Y2O2Te (yttrium oxytelluride) (space group I4/mmm, #139) / DD-r²SCANH with spin-orbit coupling / offset of the lowest direct gap above the band gap computed with DD-r²SCANH 1.15 eV
RhSiSe (space group Pbca, #61) / DD-r²SCANH with spin-orbit coupling / offset of the lowest direct gap above the band gap computed with DD-r²SCANH 0.06 eV
CaAs2O6 (space group C2/c, #15) / DD-r²SCANH with spin-orbit coupling / offset of the lowest direct gap above the band gap computed with DD-r²SCANH 0.00 eV
LiLuF4 (space group I41/a) / DD-r²SCANH with spin-orbit coupling / offset of the lowest direct gap above the band gap computed with DD-r²SCANH 0.00 eV
WS2 (space group P63/mmc) / DD-r²SCANH with spin-orbit coupling / offset of the lowest direct gap above the band gap computed with DD-r²SCANH 0.99 eV
KNb(BO3)2 (space group R-3, #148) / DD-r²SCANH with spin-orbit coupling / offset of the lowest direct gap above the band gap computed with DD-r²SCANH 0.00 eV
Be5CO5 (space group Imm2, #44) / DD-r²SCANH / offset of the lowest direct gap above the band gap computed with DD-r²SCANH 0.00 eV
CaAl2CO2 (space group P-3m1, #164) / DD-r²SCANH / offset of the lowest direct gap above the band gap computed with DD-r²SCANH 0.91 eV
Na2W2O7 (sodium ditungstate) (space group Pnma, #62) / DD-r²SCANH with spin-orbit coupling / offset of the lowest direct gap above the band gap computed with DD-r²SCANH 0.17 eV
wurtzite silver bromide (space group P63mc, #186) / DD-r²SCANH with spin-orbit coupling / offset of the lowest direct gap above the band gap computed with DD-r²SCANH 0.00 eV
PdO2 (palladium dioxide) (space group Fd-3m, #227) / DD-r²SCANH with spin-orbit coupling / offset of the lowest direct gap above the band gap computed with DD-r²SCANH 0.01 eV
AgC2N3 (silver dicyanamide) (space group P21/m, #11) / DD-r²SCANH with spin-orbit coupling / offset of the lowest direct gap above the band gap computed with DD-r²SCANH 0.45 eV
Rb3MgTiBr9 (space group P3m1, #156) / DD-r²SCANH with spin-orbit coupling / offset of the lowest direct gap above the band gap computed with DD-r²SCANH 0.02 eV
kesterite silver zinc tin sulfide / DD-r²SCANH with spin-orbit coupling / offset of the lowest direct gap above the band gap computed with DD-r²SCANH 0.00 eV
CuZn2GaSe4 (space group I-4, #82) / DD-r²SCANH with spin-orbit coupling / offset of the lowest direct gap above the band gap computed with DD-r²SCANH 0.00 eV
CdZnSi2As2P2 (space group P1, #1) / DD-r²SCANH with spin-orbit coupling / offset of the lowest direct gap above the band gap computed with DD-r²SCANH 0.00 eV
BiAl2S4 (space group P4/nnc, #126) / DD-r²SCANH with spin-orbit coupling / offset of the lowest direct gap above the band gap computed with DD-r²SCANH 0.09 eV
CaV2O6 (calcium metavanadate) (space group C2/m, #12) / DD-r²SCANH / offset of the lowest direct gap above the band gap computed with DD-r²SCANH 0.10 eV
InPS4 (space group I-4, #82) / DD-r²SCANH with spin-orbit coupling / offset of the lowest direct gap above the band gap computed with DD-r²SCANH 0.12 eV
β-copper(I) chloride / DD-r²SCANH with spin-orbit coupling / offset of the lowest direct gap above the band gap computed with DD-r²SCANH 0.00 eV
MgSi2O5 (space group Cmme, #67) / DD-r²SCANH / offset of the lowest direct gap above the band gap computed with DD-r²SCANH 0.11 eV
CdTa2N4 (space group Fd-3m) / DD-r²SCANH with spin-orbit coupling / offset of the lowest direct gap above the band gap computed with DD-r²SCANH 0.00 eV
In4Se3S (space group P63mc, #186) / DD-r²SCANH with spin-orbit coupling / offset of the lowest direct gap above the band gap computed with DD-r²SCANH 0.00 eV
InAlP2 (space group I-42d, #122) / DD-r²SCANH with spin-orbit coupling / offset of the lowest direct gap above the band gap computed with DD-r²SCANH 0.00 eV